{"compound": "Ni11P5", "space_group": "P1", "method": "r²SCAN", "ω_p (maximum over directions) [eV]": 3.27}
{"compound": "Ru4Y8N3", "space_group": "P4/mmm", "method": "r2SCAN+rVV10", "ω_p (maximum over directions) [eV]": 4.86, "plasma frequency spread Δω_p (max − min) [eV]": 3.84}
{"compound": "Nb3Te2", "space_group": "I4/mmm", "method": "r2SCAN+rVV10", "ω_p (maximum over directions) [eV]": 4.94, "plasma frequency spread Δω_p (max − min) [eV]": 3.42}
{"compound": "Nb5Pd4P4", "space_group": "I4/m", "method": "r2SCAN+rVV10", "ω_p (maximum over directions) [eV]": 2.67, "plasma frequency spread Δω_p (max − min) [eV]": 0.08}
{"compound": "Hg3Sr", "space_group": "P4/mbm", "method": "r2SCAN+rVV10", "ω_p (maximum over directions) [eV]": 5.76, "plasma frequency spread Δω_p (max − min) [eV]": 1.06}
{"compound": "Ta2InS4", "space_group": "P3m1", "method": "r2SCAN+rVV10", "ω_p (maximum over directions) [eV]": 4.44, "plasma frequency spread Δω_p (max − min) [eV]": 2.52}
{"compound": "Pt2PdIr2Li5", "space_group": "P-6m2", "method": "r2SCAN+rVV10", "ω_p (maximum over directions) [eV]": 8.21, "plasma frequency spread Δω_p (max − min) [eV]": 7.74}
{"compound": "Nb3HTe2", "space_group": "Imm2", "method": "r2SCAN+rVV10", "ω_p (maximum over directions) [eV]": 4.11, "plasma frequency spread Δω_p (max − min) [eV]": 2.69}
{"compound": "NiNb4P", "space_group": "P4/mcc", "method": "r2SCAN+rVV10", "ω_p (maximum over directions) [eV]": 3.46, "plasma frequency spread Δω_p (max − min) [eV]": 0.81}
{"compound": "In2BN", "space_group": "Pma2", "method": "r2SCAN+rVV10", "ω_p (maximum over directions) [eV]": 7.79, "plasma frequency spread Δω_p (max − min) [eV]": 6.97}
{"compound": "RhMgH", "space_group": "I4/mmm", "method": "r2SCAN+rVV10", "ω_p (maximum over directions) [eV]": 4.40, "plasma frequency spread Δω_p (max − min) [eV]": 0.85}
{"compound": "Bi2CuLa", "space_group": "P4/nmm", "method": "r2SCAN+rVV10", "ω_p (maximum over directions) [eV]": 5.93, "ratio of the second-smallest to the smallest plasma frequency": 2.7}